DFT results

## freestanding (110)-oriented rutile TiO2 (P42/mnm) film 4 cation layers thick, 2×1 cell, with 1 × (O replaced by 2 F) on each face per 38 Å² cell
one-shot HSE06 on r2SCAN+rVV10 orbitals and geometries results
remark: not checked against measurements; these methods wrongly put other TiO2 phases below rutile
energy relative to the bulk rutile (P42/mnm) phase and free HF and H2O at 0 K: -27.1 meV per cation